Formula  System  Method  σ_∥ (mean in-plane stress, tensile positive) [GPa]
P21/c monoclinic phase of Hf₀.₅Zr₀.₅O₂ with Ce dopants occupying 6.25% of cation sites  epitaxial constraint: polar phase (001), biaxial strain +3%, orientation of lowest energy for this phase, 1 SQS, Hf₁₅Zr₁₅Ce₂O₆₄  r2SCAN+rVV10  3.9